Calculated properties

F<sub>6</sub>KMn<sub>2</sub>Rb in Fm-3m, +0.75% biaxial strain in the (001) plane
functional: DFT (PBEsol)
maximum local spin moment: 4.852 μB

Br<sub>3</sub>MnRb in P6<sub>3</sub>/mmc, spins ferromagnetic
functional: LDA+U
maximum local spin moment: 4.550 μB
measured: Br3MnRb (CsNiCl3 type, P63/mmc): ordered moment = 3.6 μB (for Mn, extrapolated to 0 K, neutron diffraction)

Na4Ag2Mn3O6 in C2/c
functional: PBE+U
maximum local spin moment: 4.510 μB

CoCr<sub>4</sub>O<sub>8</sub>Zn in F-43m
functional: PBE+U
maximum local spin moment: 2.960 μB

Bi2RuFeO6 in C2/m, at 1.5 GPa
functional: HSE03
maximum local spin moment: 4.189 μB

CdMnTe<sub>2</sub> in P4/mmm
functional: HSE06 hybrid DFT
remark: not the ground state
maximum local spin moment: 4.559 μB

AlMo<sub>4</sub>Se<sub>8</sub> in R3m
functional: SCAN
maximum local spin moment: 0.246 μB

CoMnO<sub>6</sub>Y<sub>2</sub> in P2<sub>1</sub>/c
functional: r2SCAN meta-GGA
maximum local spin moment: 3.020 μB

HgCo3Mn4O12 in Im-3
functional: PBE+U
maximum local spin moment: 3.770 μB

Cl<sub>4</sub>MnNi in Cmmm, +2.25% shear strain between [001] and [010]
functional: PW91
maximum local spin moment: 4.188 μB
elastic strain energy: 0.882 meV atom⁻¹
shear component of the stress tensor: 0.635 GPa

FeGaO<sub>6</sub>Sb<sub>2</sub> in R3, -1% biaxial strain in the (0001) plane
functional: DFT (PBE)
maximum local spin moment: 4.113 μB

FeMn<sub>2</sub>NbO<sub>6</sub> in R3
functional: r2SCAN meta-GGA
maximum local spin moment: 4.490 μB

FeO<sub>4</sub>Rh<sub>2</sub> in I4<sub>1</sub>/amd
functional: PBE+U
maximum local spin moment: 3.710 μB

Cd<sub>2</sub>MgMnS<sub>4</sub> in Pm, +1.8% shear strain between [100] and [001]
functional: DFT (PBE)
maximum local spin moment: 4.122 μB

CuMg<sub>3</sub>O<sub>4</sub> in Pm-3m, on the lattice of Mg3CdO4
functional: HSE06 hybrid DFT
maximum local spin moment: 0.110 μB

Cr<sub>3</sub>Mn<sub>5</sub>O<sub>12</sub> in R-3
functional: r2SCAN meta-GGA
maximum local spin moment: 4.650 μB

MnO<sub>6</sub>Sr<sub>2</sub>Ti in P4/mmm, +0.8% biaxial strain in the (001) plane
functional: DFT (PBEsol)
remark: not the ground state
maximum local spin moment: 2.585 μB
elastic strain energy: 1.571 meV atom⁻¹
average in-plane stress (tensile positive): 2.889 GPa

K2MnNiO3 in P212121
functional: PBE+U
maximum local spin moment: 4.540 μB

Al<sub>2</sub>Fe<sub>2</sub>O<sub>9</sub>Sb<sub>2</sub> in Pbam
functional: PBE+U
maximum local spin moment: 4.300 μB

Bi2FeAlO6 in R3
functional: B3LYP
maximum local spin moment: 4.119 μB

CrOCl, sheet
functional: HSE06 hybrid DFT
maximum local spin moment: 2.460 μB

Ba<sub>5</sub>Mn<sub>5</sub>O<sub>14</sub> in P-3m1
functional: PBE+U
maximum local spin moment: 3.560 μB

Ag<sub>2</sub>CoO<sub>4</sub>Sn in C2/m, spins ferromagnetic
functional: HSE03
maximum local spin moment: 2.628 μB

MnO<sub>8</sub>P<sub>2</sub>W in P2<sub>1</sub>/m
functional: r2SCAN meta-GGA
maximum local spin moment: 4.560 μB